DFT results

Formula; Space group; System; Theory; Result
ScSbTe3; R3m; -; r²SCAN with independent particles and HSE06's gap; "spread in the absorption edge across light polarizations 0.11 eV; IPA optical dielectric constant 20.49; theoretical maximum solar cell efficiency for a film 500 nm thick 8.8 %; linear absorption coefficient at a wavelength of 589 nm 42.61 per μm"
KCuS; Pnma; gap: HSE06, wavelength: 589, thickness: 500; r²SCAN+rVV10 with independent particles and HSE06's gap; "spread in the absorption edge across light polarizations 0.77 eV; linear absorption coefficient at a wavelength of 589 nm 0.00 per μm; theoretical maximum solar cell efficiency for a film 500 nm thick 4.8 %; IPA optical dielectric constant 3.78; Abbe no. 8.3"
SrCa3La2Bi2O12; P1; gap: own, wavelength: 589, thickness: 500; r²SCAN with independent particles and r²SCANh's gap; "spread in the absorption edge across light polarizations 0.06 eV; linear absorption coefficient at a wavelength of 589 nm 0.00 per μm; theoretical maximum solar cell efficiency for a film 500 nm thick 0.0 %; IPA optical dielectric constant 4.00; Abbe no. 26.1"
β′-arsenic(III) telluride; -; -; r²SCAN+D4 with independent particles and HSE06's gap; "spread in the absorption edge across light polarizations 0.14 eV; theoretical maximum solar cell efficiency for a film 500 nm thick 21.0 %; IPA optical dielectric constant 37.38; linear absorption coefficient at a wavelength of 589 nm 113.81 per μm"
CsAs2Te4; P-1; -; r²SCAN+rVV10 with independent particles and HSE06's gap; "spread in the absorption edge across light polarizations 0.29 eV; IPA optical dielectric constant 12.00; theoretical maximum solar cell efficiency for a film 500 nm thick 29.9 %; linear absorption coefficient at a wavelength of 589 nm 44.63 per μm"
BaTi6O13; P-1; gap: HSE06, wavelength: 589, thickness: 500; r²SCAN with independent particles and HSE06's gap; "spread in the absorption edge across light polarizations 0.07 eV; linear absorption coefficient at a wavelength of 589 nm 0.00 per μm; theoretical maximum solar cell efficiency for a film 500 nm thick 0.0 %; IPA optical dielectric constant 5.11; Abbe no. 21.8"
MgTa2O6 (magnesium ditantalate); Pbcn; gap: HSE06, wavelength: 800, thickness: 500; r²SCAN with independent particles and HSE06's gap; "spread in the absorption edge across light polarizations 0.01 eV; linear absorption coefficient at a wavelength of 800 nm 0.00 per μm; theoretical maximum solar cell efficiency for a film 500 nm thick 0.0 %; IPA optical dielectric constant 4.14; Abbe no. 38.8"
Ba3Sn2O7; I4/mmm; gap: own, wavelength: 589, thickness: 500; r²SCAN with independent particles and r²SCANh's gap; "spread in the absorption edge across light polarizations 0.01 eV; linear absorption coefficient at a wavelength of 589 nm 0.00 per μm; theoretical maximum solar cell efficiency for a film 500 nm thick 0.1 %; IPA optical dielectric constant 3.88; Abbe no. 32.2"